Computed values

CaAcNi4(10-12) slab in P6/mmm | r²SCAN | surface energy γ: 1.08 J/m2
Nb3Os2CuSn3(13-1) slab in Cc | r²SCAN (remark: may be polar) | surface energy γ: 1.87 J/m2
Li2TlCl3 in Immm, (110) surface | r2SCAN+rVV10 | surface energy γ: 0.34 J/m2
NaB2O2N(100) slab in Fmm2 | r2SCAN+rVV10 | surface energy γ: 0.14 J/m2
LuHfH4(101) slab in P4/mmm | r2SCAN+rVV10 | surface energy γ: 1.51 J/m2
Zr3Al5Sn2 in Cmmm, (010) surface | r²SCAN | surface energy γ: 0.92 J/m2
LuMgIn in P-62m, (20-21) surface | GGA-PBE | surface energy γ: 1.02 J/m2
Ba2NiP(001) slab in Cmcm, spin polarization neglected | r²SCAN | surface energy γ: 0.33 J/m2
Ra3BiBO3(001) slab in P-421m | r2SCAN+rVV10 | surface energy γ: 0.46 J/m2
YCu in Pm-3m, (110) surface | GGA-PBE | surface energy γ: 1.06 J/m2
Cs2YbI2Br2(116) slab in I4/mmm | r2SCAN+rVV10 (remark: may be polar) | surface energy γ: 0.36 J/m2
Ca2NdMg4Ge4(11-4) slab in C2/m | r²SCAN (remark: perhaps lowered by a distortion) | surface energy γ: 0.74 J/m2
BaSi2(10-11) slab in P6/mmm | r2SCAN+rVV10 | surface energy γ: 0.54 J/m2
AgCoS2(10-17) slab in R3m, spin polarization neglected | r2SCAN+rVV10 (remark: may be polar) | surface energy γ: 0.96 J/m2
Ce2Os in I4/mmm, (105) surface | GGA-PBE (remark: perhaps lowered by a distortion) | surface energy γ: 0.84 J/m2
NaNdTi2O6(210) slab in Pmn21 | r²SCAN | surface energy γ: 1.18 J/m2
CsAu4InS4(100) slab in P42/nmc | r2SCAN+rVV10 (remark: may be polar) | surface energy γ: 0.73 J/m2
Sr2Ti2As2H3(103) slab in I4/mmm | r2SCAN+rVV10 | surface energy γ: 1.20 J/m2
LaRh3B2(11-21) slab in P6/mmm | r²SCAN | surface energy γ: 1.63 J/m2
BaGe(010) slab in Cmcm | r2SCAN+rVV10 | surface energy γ: 0.39 J/m2
Ti5NiSb2(100) slab in I4/mcm | r²SCAN | surface energy γ: 1.24 J/m2
CsIr2AsP(001) slab in I4mm, different surface termination | GGA-PBE | surface energy γ: 0.37 J/m2
ScBe3AlC3 in P21/m, (10-1) surface, another cut | r²SCAN | surface energy γ: 1.57 J/m2
α-NaAlO2(10-14) slab in R-3m | r²SCAN | surface energy γ: 0.86 J/m2
Nb3Ru2CuSn3(141) slab in Imm2 | r²SCAN (remark: may be polar) | surface energy γ: 1.97 J/m2
Ti2HgN(10-13) slab in P63/mmc | r²SCAN | surface energy γ: 1.82 J/m2
MgBrCl(0001) slab in P-3m1 | r2SCAN+rVV10 | surface energy γ: 0.07 J/m2
Cs4LiSiO4(010) slab in P-1 | GGA-PBE | surface energy γ: 0.05 J/m2
OsSi(110) slab in Pm-3m | r²SCAN | surface energy γ: 1.89 J/m2
YRu(111) slab in Pm-3m | GGA-PBE | surface energy γ: 1.38 J/m2
LaSi2 in P6/mmm, (11-20) surface | GGA-PBE | surface energy γ: 0.70 J/m2
LaPt(110) slab in Pm-3m | r²SCAN | surface energy γ: 0.76 J/m2